{"compound": "bond-breaking step HCOOH* → COOH* + hydrogen adatom on molybdenum (110) with a preadsorbed N(CH3)2 density of 4.5 nm⁻²", "system": "supercell area of 1.12 nm²", "method": "harmonic transition-state theory on RPBE//rev-vdW-DF2", "remark": "the layer rearranges into a higher form than its reference, and a lower one may exist", "log10 of the reverse rate constant in s⁻¹ at 300 °C, per site at unit coverages": 5.2}
{"compound": "W diffusion along the coincidence interface of Cu(111) with β-Si3N4(0001)", "system": "matched at 9:1 surface cells, rotated by 0°, Si3N4 strained by -0.3% and -0.3%", "method": "DFT (r2SCAN)", "remark": "this method missed its lab check; an idealized interface; may depend on the cell's width", "minimum activation energy over directions, referenced to bulk diffusion [eV]": -0.24, "effective boundary activation energy with segregation, Qgb + E_seg, minus the bulk activation energy (lowest-Q direction) [eV]": -0.84}
{"compound": "Si3Ge (P-4m2) containing 1.5×10²¹ Pb atoms/cm³ in place of 4.17% of the Si atoms", "system": "ordered alloy, neutral dopants (periodic supercell), site neighbored by 2 Si and 2 Ge, pristine r2SCAN lattice, site symmetry mm2, spin-orbit coupling excluded", "method": "DFT (r2SCAN)", "remark": "not checked against measurements; another form is close in energy, and other methods may prefer it", "conduction electron group velocity as a fraction of the undoped band's at the filling level for one electron per dopant atom, corrected for folding by the dopant superlattice": 1, "spectral weight retained by the unfolded CB at the energy that one electron per dopant would fill it to [%]": 95, "Pb character of the CB (at EF for 1 e⁻ per dopant) [%]": 4.3, "pre-doping CB weight on the replaced atom at EF for 1 e⁻ per dopant [%]": 3.0}
{"compound": "fluorinated bixbyite In2O3(111), with 3.4 F per nm²", "system": "reaction In(N2H4)* + 3 F* → In vacancy + InF3(N2H4)(g) at a top In atom (originally bonded to 3 O and 3 F), 1.78 nm² cell", "method": "r²SCAN+rVV10", "remark": "not checked against measurements; a state may be metastable", "etch product desorption energy [eV]": 6.02}
{"compound": "bare ruthenium (0001) substrate", "system": "band of the C-C stretch of CH bonded to two C and Ru (the 3rd highest in wavenumber of 5 such; one mode per cell) at the reacting site after the step RuCp2 → Ru(C5H5)* + C5H5*, 1.0 nm² surface cell", "method": "DFT (PBEsol)", "remark": "not checked against measurements; the product may have lower forms", "infrared intensity per cell for polarization perpendicular to the surface [km/mol]": 4.0}
{"compound": "wurtzite GaN", "space_group": "P63mc", "system": "Mn on Ga's site next to a vacancy of Ga, charge +2, spin 5/2, about Cs symmetry, nucleus: Ga with 4 N at 1.92 to 2.00 Å, 3.17 Å from the atom with the most spin, mean of 2 alike", "method": "r²SCAN on HSE06 geometries", "remark": "a state with opposed spins is lower; the ground state is unsure; the isotropic part lacks core polarization; in a test radical the isotropic part was over 25% off the all-electron value", "Fermi contact term for ⁶⁹Ga [MHz]": 14.2, "anisotropic part (A∥ − a_iso)/2 of the ⁶⁹Ga hyperfine interaction [MHz]": 0.93}
{"compound": "hydroxylated monoclinic HfO2(-111), with 2.3 terminal OH, 2.3 bridging OH and 2.3 H2O per nm²", "system": "surface O atom (bonded to H and 3 Hf; 1.6 Å below the adsorbate-free surface's top heavy atom) beside reacted NF3 (split into FNO (with O from the slab, with no bond to the surface) and 2 × F (on Hf)), coverage 0.76 per nm²", "method": "r²SCAN ΔSCF on r²SCAN+rVV10 geometries", "remark": "its lab check passed, but had no case like this; other products may be lower", "O 1s core ionization energy (relative to the vacuum level of the surface with no adsorbate, calibrated using one experimental peak) [eV]": 536.67, "oxygen 1s core-electron binding energy shift (ΔCEBE) from the same level in the substrate [eV]": 1.93, "O 1s BE shift from the substrate line (initial-state part only) [eV]": 0.95, "final-state component of the O 1s CLS (referenced to the substrate line) [eV]": 0.98}
{"compound": "aqueous conversion of [Ti(C2O4)2(OH)(H2O)]⁻ (distorted octahedral, singlet, ligand bound by 4 carboxyl O) to [Ti(C2HO4)(C2O4)(OH)2]⁻ (octahedral, singlet, ligand bound by 4 carboxyl O, protonated at carboxyl O)", "system": "balanced by liquid water; ligand, in any protonation state: oxalate", "method": "r²SCAN-D4/SMD//B3LYP-D4 with no outer waters", "remark": "not checked against measurements", "ΔG⦵ at 25 °C [kJ mol⁻¹]": 15.9}